At the DFT-HSE06 level, zinc blende cadmium selenide shows a computed band gap of 1.48 eV. In experiments on it, the band gap is 1.7 eV (zincblende, 300 K).

At the DFT-HSE06 level, hydrogen chloride (P63mc) shows a computed band gap of 6.99 eV.